Calculated properties

orthorhombic Cs1 Rb1 Te2 (space group Pmc2₁, No. 26); optB88-vdW; formation energy -1.1 eV per atom
orthorhombic Ca1 O4 Ti2 (space group Cmcm, No. 63); TPSS (remark: doubtful: it includes the strain energy of another functional's geometry); formation energy -3.0 eV per atom
orthorhombic N2 Nb1 Zr1 (space group Pmmn, No. 59); optB88-vdW (remark: doubtful: it includes the strain energy of another functional's geometry); formation energy -1.8 eV per atom
tetragonal Ge1 Si3 Zr8 (space group P422, No. 89); PET-OMat-S (machine-learned potential); formation energy -0.8 eV per atom
Ti2TaIr (space group P42/mmc); r2SCAN; formation energy -0.6 eV per atom
tetragonal Ca1 K1 Sb1 (space group P4/nmm, No. 129); AM05; formation energy -0.8 eV per atom
BaCa2Ta2O8 (space group R3m); SevenNet-0 (machine-learned potential); formation energy -2.9 eV per atom
hexagonal Cu6 Ge1 Zn1 (space group P6̄m2, No. 187); SevenNet-0 (machine-learned potential); formation energy 0.0 eV per atom
trigonal K1 La1 Se2 (space group P3̄m1, No. 164); WC; formation energy -1.8 eV per atom
monoclinic H6 Hf2 Te3 Zr1 (space group Cm, No. 8); PET-OMAD-S (machine-learned potential); formation energy -0.6 eV per atom
tetragonal Ge1 Hg2 Te4 (space group I4̄2m, No. 121); MACE-MPA-0 (machine-learned potential); formation energy -0.1 eV per atom
monoclinic Hf1 Pt2 Se8 Sn1 (space group P2/m, No. 10); r2SCAN+rVV10; formation energy -0.7 eV per atom
monoclinic Pb3 S6 Sn2 Zn1 (space group C2/m, No. 12); PBEsol; formation energy -0.5 eV per atom
ZrPd6Pt2 (space group Immm); PET-OMat-S (machine-learned potential); formation energy -0.5 eV per atom
cubic In1 Mg1 Pt1 Rh1 (space group F4̄3m, No. 216); r2SCAN; formation energy -0.7 eV per atom
Sn2GeC9 (space group P3m1); HSE06; formation energy 1.0 eV per atom